According to transition-state theory on rev-vdW-DF2//r²SCAN+rVV10, the reaction O-H* + GaMe3 → O-GaMe2* + CH4 (first ligand exchange) on hydroxylated rutile SnO2(110) with terminal OH at 4.7 nm⁻² and bridging OH at 4.7 nm⁻² (1.29 nm² cell) (remark: r2SCAN+rVV10 missed its lab check on barriers; a higher saddle may lie on the way; sensitive to the slab's thickness) has a log10 of the rate constant of crossing the barrier in s⁻¹ (from the adsorbed state, 300 °C) of 9.9 and a log10 of the rate constant of crossing the barrier in s⁻¹ (from the adsorbed state, 400 °C) of 10.3.